First-principles data

Q: What does r²SCAN give for Zn₂Rh₂H in #64?
A: The G-modulus is 72 GPa and the Young's modulus E is 190 GPa.